r²SCAN with hybrid band edges run on Ga0.8Ho0.2O1.5/GaN insulator-semiconductor interface (remark: a learned potential made the glass; 4f levels left out) finished: hole injection barrier = 1.311 eV
r²SCAN+rVV10 run on V-terminated A15-structured V3Si(001) with a Ca(111) overlayer finished: ideal work of separation = 2.09 J/m2, Young contact angle θY = 0 degrees, interface spacing = 2.04 angstrom
r2SCAN run on Al0.5Si0.5O1.27N0.32/4H-SiC insulator-semiconductor interface (remark: a learned potential made the glass) finished: insulator density = 2.522 g cm⁻³, optical dielectric constant of the insulator = 2.599
r²SCAN with HSE06 band edges run on Pt3Te4/6H-SiC(0001) (remark: this method failed its lab check) finished: φBn = 0.79 eV, φBp = 2.12 eV
r²SCAN with HSE06 band edges run on Y3Ge5/AlGaN2(0001) (remark: this method failed its lab check) finished: φBn = 1.65 eV, φBp = 2.53 eV
r²SCAN with HSE06 band edges run on Cd/GaSb(110) (remark: this method failed a lab check: a barrier's change between two contacts on one III–V crystal; this method failed a lab check: a barrier's change between two nitrides or other such compounds on Si or Ge) finished: φBn = 0.53 eV, φBp = 0.01 eV
r²SCAN+rVV10 with HSE06 band edges run on SrSe(100) contacted by VN(100) (remark: this method failed a lab check: a barrier's change between two metals on one substrate) finished: φBn = 1.30 eV, φBp = 1.64 eV
r²SCAN with HSE06 band edges run on crystalline MoWN2 on amorphous ZrO2 with 7 O/nm² between them (remark: a learned potential made the glass; doubtful) finished: φBp = 3.666 eV